formula  case  theory  remark  result
a-HfO2 (6.7 OH/nm²)  reaction SiH3Cl → SiH3* + Cl*, lateral cell area 1.19 nm², under 10 Pa of gas  transition-state theory on optB88-vdW//r2SCAN+rVV10  r2SCAN+rVV10 missed its lab check on sticking probabilities; a lower path may exist; an adduct forms first, over the path's highest saddle; one patch of a glass that a learned potential made; other bonds change too; the product can fall back, so it assumes a further step that takes 1 s  log10 of the net rate per site in s⁻¹ at 150 °C, ignoring competing reactions 2.7; log10 of the net rate per site in s⁻¹ at 250 °C, ignoring competing reactions -0.2; log10 of the net rate per site in s⁻¹ at 350 °C, ignoring competing reactions -2.2; log10 of the net rate per site in s⁻¹ at 450 °C, ignoring competing reactions -3.6
bare TiN(100)  reaction [C5H9O2]* + Mo(CO)6 → [C5H9O2]Mo(CO)5* + CO at a full inhibitor layer of pivalic acid (bound by tBuCOOH → C5H9O2* + ½ H2; 3.9 per nm²), less one molecule per cell,, 1.78 nm² cell, gas at 10 Pa  transition-state theory on optB88-vdW//r2SCAN+rVV10  not checked against measurements; from a constrained structure, not a true saddle; its electronic state is in doubt; the final products' energy is unknown; with estimated vibrations  log10 of the net rate per site in s⁻¹ at 150 °C, ignoring competing reactions -52.7; log10 of the net rate per site in s⁻¹ at 250 °C, ignoring competing reactions -43.0; log10 of the net rate per site in s⁻¹ at 350 °C, ignoring competing reactions -36.4
clean (0001) surface of ruthenium  reaction [C6H17N2Si]* + HfCp2Me2 → Me* + [C6H17N2Si]Hf(C5H5)2Me* (HfCp2Me2 = bis(cyclopentadienyl)dimethylhafnium) at a full inhibitor layer of bis(dimethylamino)dimethylsilane (bound by SiMe2(NMe2)2 → SiC6H17N2* + ½ H2; 1.9 per nm²), less one molecule per cell,, lateral cell area 1.57 nm², under 10 Pa of gas  transition-state theory on rev-vdW-DF2//r2SCAN+rVV10  not checked against measurements; from a constrained structure, not a true saddle; the product can fall back, so it assumes a further step that takes 1 s; with estimated vibrations  log10 of the net rate per site in s⁻¹ at 150 °C, ignoring competing reactions -18.5; log10 of the net rate per site in s⁻¹ at 250 °C, ignoring competing reactions -17.0; log10 of the net rate per site in s⁻¹ at 350 °C, ignoring competing reactions -16.6
bare Mo(110)  reaction C4H10N* + H2 → BuNH2 + H* at a full inhibitor layer of butylamine (bound by BuNH2 → C4H10N* + ½ H2; 5.9 per nm²), 1.54 nm² cell, gas at 10 Pa  transition-state theory on optB88-vdW//r2SCAN+rVV10  r2SCAN+rVV10 missed its lab check on layers' densities and losses; a barrierless path may exist; a higher saddle may lie on the way; the loss may only thin the layer  log10 of the net rate per site in s⁻¹ at 150 °C, ignoring competing reactions -9.0; log10 of the net rate per site in s⁻¹ at 250 °C, ignoring competing reactions -3.8; log10 of the net rate per site in s⁻¹ at 350 °C, ignoring competing reactions -1.5; log10 of the net rate per site in s⁻¹ at 450 °C, ignoring competing reactions -0.5
clean (110) surface of tungsten  reaction Mo(NMe2)4 → C8H23MoN4* + H* (by C-H scission; Mo(NMe2)4 = tetrakis(dimethylamido)molybdenum) at a full inhibitor layer of aniline (bound by aniline → C6H6N* + ½ H2; 2.7 per nm²), less one molecule per cell,, lateral cell area 1.48 nm², under 10 Pa of gas  transition-state theory on optB88-vdW//r2SCAN+rVV10  not checked against measurements; an unconfirmed saddle; assumes that the H is carried off; its electronic state is in doubt; with estimated vibrations  log10 of the net rate per site in s⁻¹ at 150 °C, ignoring competing reactions -1.7; log10 of the net rate per site in s⁻¹ at 250 °C, ignoring competing reactions -2.6; log10 of the net rate per site in s⁻¹ at 350 °C, ignoring competing reactions -3.1
a-Al2O3 (7.2 OH/nm²)  reaction O-H* + MoO2(acac)2 → O-MoO2(acac)* + Hacac (MoO2(acac)2 = bis(acetylacetonato)dioxomolybdenum) at a full inhibitor layer of (dimethylamino)trimethylsilane (bound by SiMe3(NMe2) + H* → SiC3H9* + C2H7N; 2.7 per nm²), lateral cell area 1.11 nm², under 10 Pa of gas  transition-state theory on rev-vdW-DF2//r2SCAN+rVV10  not checked against measurements; from a constrained structure, not a true saddle; one patch of a glass that a learned potential made; the slab has a lower form; the true top may be higher; with estimated vibrations  log10 of the net rate per site in s⁻¹ at 150 °C, ignoring competing reactions -12.7; log10 of the net rate per site in s⁻¹ at 250 °C, ignoring competing reactions -11.1; log10 of the net rate per site in s⁻¹ at 350 °C, ignoring competing reactions -10.1
clean (010) surface of orthorhombic NiSi (Pnma, b < a and b < c)  reaction Ru(EtCp)2 → Ru(EtCp)* + EtCp* (Ru(EtCp)2 = bis(ethylcyclopentadienyl)ruthenium) at a full inhibitor layer of aniline (bound by aniline → C6H6N* + H*; 2.7 per nm²), less one molecule per cell,, lateral cell area 1.13 nm², under 10 Pa of gas  transition-state theory on optB88-vdW//r2SCAN+rVV10  not checked against measurements; crowded by its periodic images; from a constrained structure, not a true saddle; the slab has a lower form; with estimated vibrations  log10 of the net rate per site in s⁻¹ at 150 °C, ignoring competing reactions -3.8; log10 of the net rate per site in s⁻¹ at 250 °C, ignoring competing reactions -1.5; log10 of the net rate per site in s⁻¹ at 350 °C, ignoring competing reactions -1.4
bare Rh(111)  reaction MoO2Cl2 → MoOCl2* + O* at a full inhibitor layer of butanethiol (bound by BuSH → C4H9S* + ½ H2; 7.0 per nm²), 0.99 nm² cell, gas at 10 Pa  transition-state theory on optB88-vdW//r2SCAN+rVV10  not checked against measurements; an inhibitor lifts off the surface, over an unknown barrier; from a constrained structure, not a true saddle; includes a rearrangement of the surface; its electronic state is in doubt; r2SCAN+rVV10's magnetism here may be an artefact; the final products' energy is unknown; the inhibitors move aside, over an unknown barrier; with estimated vibrations  log10 of the net rate per site in s⁻¹ at 250 °C, ignoring competing reactions -48.1; log10 of the net rate per site in s⁻¹ at 400 °C, ignoring competing reactions -37.4; log10 of the net rate per site in s⁻¹ at 550 °C, ignoring competing reactions -30.5
NH2/H-terminated Si(100)-(2×1) (one of each per dimer, all NH2 on the same side of the dimer row)  reaction Ru(tmm)(CO)3 → Ru(tmm)(CO)2* + CO (Ru(tmm)(CO)3 = tricarbonyl(trimethylenemethane)ruthenium) at a full inhibitor layer of butanethiol (bound by BuSH + NH2* → C4H9S* + NH3; 3.4 per nm²), less one molecule per cell,, lateral cell area 1.18 nm², under 10 Pa of gas  transition-state theory on rev-vdW-DF2//r2SCAN+rVV10  not checked against measurements; an unconfirmed saddle; the separated products may be too high; with estimated vibrations  log10 of the net rate per site in s⁻¹ at 150 °C, ignoring competing reactions -16.5; log10 of the net rate per site in s⁻¹ at 250 °C, ignoring competing reactions -13.3; log10 of the net rate per site in s⁻¹ at 350 °C, ignoring competing reactions -11.2
bare C54-phase TiSi2(001)  reaction MoO2Cl2 → MoOCl2* + O* at a full inhibitor layer of ethanol (bound by EtOH → C2H5O* + H*; 5.1 per nm²), lateral cell area 1.57 nm², under 10 Pa of gas  transition-state theory on rev-vdW-DF2//r2SCAN+rVV10  not checked against measurements; from a constrained structure, not a true saddle; the inhibitors move aside, over an unknown barrier; the product can fall back, so it assumes a further step that takes 1 s; the slab has a lower form; the top may be a constrained point on the way into the layer; with estimated vibrations  log10 of the net rate per site in s⁻¹ at 250 °C, ignoring competing reactions -2.0
amorphous WO3 with 4.1 OH per nm² (a model of tungsten's native oxide), carrying the product of O-H* + Ru(EtCp)(NC4H4) → O-Ru(EtCp)* + pyrrole  reaction Ru(EtCp)* + H2 → RuH(EtCp)* + H* (with that H on an atom that held the fragment), lateral cell area 1.46 nm², under 10 Pa of gas  transition-state theory on rev-vdW-DF2//r2SCAN+rVV10  not checked against measurements; includes a rearrangement of the surface; one patch of a glass that a learned potential made; the product can fall back, so it assumes a further step that takes 1 s; the reference surface relaxed to a lower form  log10 of the net rate per site in s⁻¹ at 150 °C, ignoring competing reactions -17.0; log10 of the net rate per site in s⁻¹ at 250 °C, ignoring competing reactions -15.7; log10 of the net rate per site in s⁻¹ at 350 °C, ignoring competing reactions -14.9; log10 of the net rate per site in s⁻¹ at 450 °C, ignoring competing reactions -14.2
clean (0001) surface of cobalt  reaction Co(CO)3(NO) → O* + C3CoNO3*, lateral cell area 0.84 nm², under 10 Pa of gas  transition-state theory on r2SCAN+rVV10  this method missed its lab check on sticking probabilities; with estimated vibrations  log10 of the net rate per site in s⁻¹ at 150 °C, ignoring competing reactions 4.3; log10 of the net rate per site in s⁻¹ at 250 °C, ignoring competing reactions 4.2; log10 of the net rate per site in s⁻¹ at 350 °C, ignoring competing reactions 4.2; log10 of the net rate per site in s⁻¹ at 450 °C, ignoring competing reactions 4.2